{"compound": "B occupying a lattice site of Si with additional H near the interface between a film of Si3N4 and its Si(001) substrate", "system": "3.8 Å into the Si from interface 1", "method": "r²SCAN", "remark": "one site in one model; not checked against measurements", "hydrogen binding energy referenced to the free atom for a Fermi level at the silicon valence band edge (positive when bound) [eV]": 2.67, "H detachment energy to a free atom (electron chemical potential at Si midgap, positive if bound) [eV]": 2.29, "BE relative to gas-phase atomic H (EC − EF = 0 in Si, positive = favorable binding) [eV]": 1.91}
{"compound": "zinc indium gallium oxide ZnInGaO4", "space_group": "R3m, rhombohedral", "system": "Ce dopant on an In site, ordered model, charge +1", "method": "HSE06 (partly with r2SCAN force constants) + T-matrix", "remark": "not checked against measurements; the defect's scattering is probably a little low; a charged defect's resonance can depend on the cell's size; the real, disordered material conducts heat much less well", "lowest phonon scattering resonance frequency (sharp or broad) from phase-shift analysis [THz]": 2.3}
{"compound": "amorphous In-Zn-O with In:Zn = 5:1", "system": "O atom (bonded to 3 In; to 4 In without the defect; 2.71 Å from the defect) at an O vacancy (charge 0; the missing O was bonded to 2 In and 1 Zn; nearest metals Zn at 1.7 Å, In at 2.1 Å, In at 2.5 Å, Zn at 2.7 Å and In at 3.0 Å)", "method": "r²SCAN", "remark": "not checked against measurements; a learned potential made the glass; it may ionize in a larger cell; with the core hole its sign may differ", "initial-state O 1s core-level binding energy shift relative to the O average in the defect-free film [eV]": -0.23, "defect-induced initial-state shift in the O 1s binding energy of the same atom [eV]": -0.25}
{"compound": "O vacancy with added S near the amorphous Al2O3/amorphous InGaZnO4 interface", "system": "5.1 Å into the amorphous Al2O3 from interface 1", "method": "TASK", "remark": "one site in one model; shallow levels aren't counted; the passivant doesn't stay bonded at the defect; the defect moves or rebonds away from this site; includes a wider rearrangement of the stack; a more oxidized form may be more stable", "lowest-formation-energy charge state with the Fermi level at the valence band edge of amorphous InGaZnO4 [e]": 6}
{"compound": "hydroxylated m-HfO2(-111) with 2.3 terminal and 2.3 bridging OH groups per nm²", "system": "band of the antisymmetric Mo-F stretch of F bonded to Mo (mixed with the Mo-O stretch of OH bonded to Hf and Mo; one mode per cell) at the reacting site after the step O-MoF5* + H2O → O-MoF4(OH)* + HF (earlier: MoF6 binds at O-H and loses F as HF), 1.3 nm² cell", "method": "rev-vdW-DF2", "remark": "such values missed their lab check in r2SCAN+rVV10; other bonds also changed, which the equation doesn't show; the product may have lower forms", "harmonic vibrational wavenumber ν̃ [cm^-1]": 606}
{"compound": "aqueous conversion of [Bi(C6H4O2)(OH)(H2O)2] (square pyramidal, singlet, ligand bound by 2 phenolic O) to [Bi(C6H4O2)(OH)(H2O)3] (octahedral, singlet, ligand bound by 2 phenolic O)", "system": "balanced by liquid water; ligand, in any protonation state: catecholate", "method": "ωB97M-V/SMD//B3LYP-D4 with 12 explicit outer waters and a learned potential's vibrations", "remark": "not checked against measurements; unsure by about 10 kJ/mol", "standard ΔG at 25 °C [kJ/mol]": 9.0}
{"compound": "amorphous In-Ga-O with In:Ga = 1:2", "system": "O atom (bonded to 1 In and 2 Ga; to 2 Ga without the defect; 2.63 Å from the defect) at interstitial H (charge -1; as H on metal; nearest metals Ga at 1.5 Å, Ga at 1.9 Å, Ga at 2.8 Å, In at 3.0 Å and Ga at 3.1 Å)", "method": "HSE06 on r2SCAN geometries", "remark": "such values missed their lab check; a learned potential made the glass; usually not the lowest form at this charge; the sign means little, as η is near 1", "nuclear quadrupole coupling constant C_Q of ¹⁷O [MHz]": 5.51}
{"compound": "amorphous Ga2O3", "system": "O atom (neighbours Ga at 1.77 Å (which has 4 O), Ga at 1.90 Å (5 O), Ga at 1.97 Å (6 O); 2.58 Å from the defect) at interstitial H (charge -1; as H on metal; nearest metals Ga at 1.6 Å, Ga at 2.0 Å, Ga at 3.1 Å, Ga at 3.6 Å and Ga at 3.6 Å)", "method": "HSE06 on r2SCAN geometries", "remark": "such values missed their lab check; a learned potential made the glass; usually not the lowest form at this charge", "nuclear quadrupole coupling constant C_Q of ¹⁷O [MHz]": 5.24, "ηQ": 0.68}
{"compound": "Rh(100) surface reaction cyclo[CH(O)CH2CH2CHCHCH2CH2CH]* → 1,5-cyclooctadiene* + O*", "system": "cod: 1,5-cyclooctadiene", "method": "optB88-vdW//rev-vdW-DF2", "remark": "not checked against measurements", "reaction energy with each species adsorbed separately [eV]": -0.40}
{"compound": "amorphous In-Ga-O with In:Ga = 1:5", "system": "O atom (bonded to 2 Ga; 2.83 Å from the defect) at an O vacancy holding one H (charge -1; as H on metal; the missing O was bonded to 1 In and 2 Ga; nearest metals Ga at 1.8 Å, In at 2.1 Å, Ga at 2.1 Å, Ga at 3.4 Å and Ga at 3.6 Å)", "method": "r²SCAN", "remark": "such values missed their lab check; a learned potential made the glass; metals trap two of the electrons, and in HSE06 such forms are almost never as stable as charge +1", "nuclear quadrupole coupling constant C_Q of ¹⁷O [MHz]": -4.98, "ηQ": 0.74}
{"compound": "amorphous In-Zn-O with In:Zn = 1:3", "system": "O atom (bonded to 1 In and 3 Zn; 3.25 Å from the defect) at an O vacancy holding one H (charge +1; as H on metal; the missing O was bonded to 4 Zn; nearest metals Zn at 1.9 Å, Zn at 2.0 Å, Zn at 2.0 Å, Zn at 3.0 Å and Zn at 3.5 Å)", "method": "r²SCAN", "remark": "such values missed their lab check; a learned potential made the glass; the sign means little, as η is near 1", "nuclear quadrupole coupling constant C_Q of ¹⁷O [MHz]": -1.49, "ηQ": 0.90}
{"compound": "(110) superlattice composed of the perovskites BaTiO3 and CaTiO3", "system": "1 and 1 cation planes in turn, stress-free, space group Amm2, pseudocubic axes a ≤ b", "method": "DFT-LDA", "remark": "the same calculation in PBEsol on the r2SCAN+rVV10 structure missed its lab check; functionals give different forms of the perovskite cell", "electronic contribution to the permittivity along a": 5.96, "ε∞ (E ∥ b)": 5.21, "clamped-ion dielectric constant in the c direction": 5.94}
{"compound": "an extra Pd atom in amorphous Ti35Al15N50", "system": "relaxed from the largest voids, mean over sites", "method": "PBEsol on r2SCAN geometries", "remark": "the same calculation in r2SCAN missed its lab check; a learned potential made the glass; other atoms move most in some hops; the glass settled further at some sites; single hops understate the barrier to diffusion", "minimum migration energy for one hop [eV]": 1.27, "E_sol at the TS of the minimum-barrier hop (vs. bulk Pd) [eV]": 1.84}
{"compound": "reduction [TeO2F(OH)3]²⁻ + 2 H⁺ + 2 e⁻ = [TeO2F(OH)]²⁻ + 2 H2O in aqueous solution", "method": "PBE0-D3(BJ)/SMD//B3LYP-D4 with 12 explicit outer waters", "remark": "the method's mean absolute error on like measurements is 0.19 V", "E⁰ vs. standard hydrogen electrode [V]": 1.06}
{"compound": "CH3CH(CH3)OH(ads) → CH3CH(CH3)O(ads) + H(ads) on Ru(0001) with 1.3 nm⁻² of preadsorbed 1,5-cyclooctadiene", "system": "1.59 nm² cell, cod: 1,5-cyclooctadiene", "method": "harmonic transition-state theory on optB88-vdW//rev-vdW-DF2", "remark": "the same calculation in rev-vdW-DF2 missed its lab check on clean surfaces' barriers; may be too fast, as any rise to the separated fragments isn't counted", "log10 of the forward rate constant in s⁻¹ at 200 °C": 8.9, "log10 of the forward rate constant in s⁻¹ at 300 °C": 9.6, "log10 of the forward rate constant in s⁻¹ at 400 °C": 10.1}
{"compound": "α-PdCl2(110)", "system": "reaction PdI* + Cl* + HI(g) → PdI2* + HCl(g) at a top Pd atom (originally bonded to 4 Cl), 1.55 nm² cell", "method": "r2SCAN+rVV10", "remark": "not checked against measurements", "energy of reaction for ligand uptake [eV]": -0.68}